First-principles data

1. chalcopyrite In₀.₅Al₀.₅As (space group I4̄2d), free holes: r2SCAN with spin–orbit coupling Seebeck coefficient S at room temperature and doping concentration 1e+18 cm⁻³ 472 μV/K, Seebeck coefficient S at room temperature and doping concentration 1e+19 cm⁻³ 280 μV/K, Seebeck coefficient S at room temperature and doping concentration 1e+20 cm⁻³ 121 μV/K, Seebeck coefficient S at room temperature and doping concentration 1e+21 cm⁻³ 48 μV/K
2. half-Heusler TiNiSb: r2SCAN average Ti vibrational frequency ωav 196 1/cm, average Ni vibrational frequency ωav 167 1/cm, average Sb vibrational frequency ωav 144 1/cm
3. trigonal Mg1 S1 Se1 Zn1 (space group P3m1), free holes: HSE06 with spin–orbit coupling (PF/τ)_max (600 K, abs(S) ≥ 100 μV/K) 16 ×10¹⁰ W/(m K² s)
4. calcite lutetium orthoborate, at 300 K: r2SCAN median MFP of heat-carrying phonons 53 nm, median speed of heat-carrying phonons 2.7 km/s, median lifetime of heat-carrying phonons 17 ps